With PBEsol, we obtain for I at the S position (I_S) (site 3 of 3) in Rb2Ag4S3 (C2/m, no. 12) (1 in 12) a substitution energy of 0.4 eV.
With PBEsol, we obtain for Gd substituting for Y in scheelite-type YVO4 (I41/a) (1 in 4) a substitution energy of 0.2 eV.
With HSE06, we obtain for P at the O position (P_O) (site 1 of 5) in Sr4Ti4O11 (Pmm2, no. 25) (1 in 22) (remark: doubtful: it includes the strain energy of another functional's geometry) a substitution energy of 5.3 eV.
With r2SCAN+rVV10, we obtain for Sb at the Hf position (Sb_Hf) in CdI2-type HfSe2 (1 in 9) (remark: doubtful: it includes the strain energy of another functional's geometry) a substitution energy of 4.5 eV.
Calculations on Pd substituting for Au (14-fold site) in LaScAu4In2 (R-3m) (1 in 16) with PET-OMat-S (machine-learned potential) yield a substitution energy of -0.3 eV.
With optB88-vdW, we obtain for Sn at the Al position (Sn_Al) (site 3 of 4) in Al4NP3 (Cm, no. 8) (1 in 16) (remark: doubtful: it includes the strain energy of another functional's geometry) a substitution energy of 2.5 eV.
Calculations on Au at the Pd position (Au_Pd) (next to 8 Pd and 4 Pt) in Pt2Pd3 (I4/mmm, no. 139) (1 in 15) with rev-vdW-DF2 (remark: doubtful: it includes the strain energy of another functional's geometry) yield a substitution energy of 0.0 eV.
Calculations on Pb at the Sr position (Pb_Sr) in perovskite SrHfS3 (1 in 8) with r2SCAN+rVV10 yield a substitution energy of 3.9 eV.
Calculations on O at the N position (O_N) (next to 3 V and 3 W) in CrV2WN4 (P-6m2, no. 187) (1 in 16) with PBEsol yield a substitution energy of -0.1 eV.
Calculations on Hf at the Sc position (Hf_Sc) in Sc2RuBi (P4/mmm, no. 123) (1 in 16) with PBEsol yield a substitution energy of 0.4 eV.
With HSE06, we obtain for Ga at the As position (Ga_As) in Zr6FeAs2 (P31m, no. 157) (1 in 6) (remark: doubtful: the cells may differ in a second way, such as a distortion that only some of them made, so their differences needn't come from the stated change) a substitution energy of 1.7 eV.
With SevenNet-l3i5 (machine-learned potential), we obtain for Ir at the Ru position (Ir_Ru) in RuNiCu (P3m1, no. 156) (1 in 9) a substitution energy of 0.2 eV.